Simulation summary

Within PBEsol, on the structure from HSE06, of the electrons alone, at long wavelengths, Cs2O2 (space group Immm) is found to have an index of refraction (GGA-PBEsol) of 1.791 and a birefringence Δn calculated with PBEsol of 0.009.

Within PBEsol, on the structure from r²SCAN+rVV10, of the electrons alone, RbHgScSe3 (space group Cmcm) is found to have an index of refraction (GGA-PBEsol) of 2.729 and a birefringence Δn calculated with PBEsol of 0.796.

LaSnSbO6 (space group P312) was studied in PBEsol, on the structure from HSE06, of the electrons alone, where its index of refraction (GGA-PBEsol) equals 1.997 and its birefringence Δn calculated with PBEsol equals 0.082.